Simulation summary

| compound | space group | case | theory | remark | surface energy [J/m2] |
|---|---|---|---|---|---|
| Au2Sb | P63/mmc | (11-20) surface, 10.4 Å film | r2SCAN | - | 0.78 |
| Ag2GaInY4(11-20) | R-3m | 7.7 Å thick layer | PBEsol | - | 1.11 |
| AgHfZr(110) | P4/mmm | 4.5 Å thick layer | HSE06 | doubtful: it includes the strain energy of another functional's geometry | 1.84 |
| Sc3Sb2S | P-3m1 | (11-20) surface, 7.8 Å film | SCAN+rVV10 | doubtful: it includes the strain energy of another functional's geometry | 1.13 |